{"formula": "tetragonal ordered Ga₀.₅Al₀.₅P", "sg": "P4̄m2", "case": "Pᵢ", "xc": "r²SCAN with HSE06 band edges", "remark": "further charges may be stable", "0–0 transition energy for hole capture starting from charge state -1 [eV]": 1.32, "relaxation energy for hole capture in charge state -1 [eV]": 0.20, "average phonon energy ⟨ħω⟩ for hole trapping at a defect of charge -1 [meV]": 41, "lower bound to the Huang-Rhys S factor for hole capture at a centre in charge state -1": 5.0, "ΔEb (classical, nonradiative hole capture, q = -1) [eV]": 1.52, "emission maximum assuming radiative hole capture by a center of charge -1 [eV]": 1.12}
{"formula": "X1-Lu₂SiO₅", "case": "Oᵢ", "xc": "r²SCAN with HSE06 band edges", "remark": "further charges may be stable", "zero-phonon line energy E_ZPL for capture of an electron by the defect with charge 0 [eV]": 3.72, "dFC (electron capture, initial charge state 0) [eV]": 3.96}